Li3LaSb2 (P-3m1), (0001) surface, another cut by r2SCAN meta-GGA (remark: may be polar) -> E_surf 0.67 J/m2
gamma''-Ni3Nb(112) slab, spin polarization neglected by r2SCAN+rVV10 -> E_surf 2.73 J/m2
Er2Pt intermetallic (Fm-3m, no. 225), (111) surface by r2SCAN meta-GGA -> E_surf 0.95 J/m2
Ba2Pt intermetallic (P63/mmc, no. 194), (10-11) surface by DFT (PBE) (remark: perhaps lowered by a distortion) -> E_surf 0.13 J/m2
YPd2Ga intermetallic (Pnma, no. 62), (101) surface by r2SCAN meta-GGA -> E_surf 1.28 J/m2
lanthanum nickel silicide (LaNiSi2) (Cmcm, no. 63), (150) surface, spin polarization neglected by r2SCAN meta-GGA -> E_surf 1.35 J/m2
La2Ir3Al intermetallic (R-3m, no. 166), (01-12) surface by DFT (PBE) -> E_surf 1.23 J/m2
MoNbAs2S4(001) slab (P2/m, no. 10) by r2SCAN meta-GGA -> E_surf 0.05 J/m2
La4Bi intermetallic (I4/m, no. 87), (121) surface by r2SCAN+rVV10 -> E_surf 0.80 J/m2
La2Ru intermetallic (I4/mcm, no. 140), (100) surface by DFT (PBE) -> E_surf 0.40 J/m2
Na3Y8Ir9 (P4/mmm), (001) surface by r2SCAN+rVV10 -> E_surf 0.24 J/m2
CrB-type vanadium monoboride(010) slab (Cmcm, no. 63) by DFT (PBE) -> E_surf 3.77 J/m2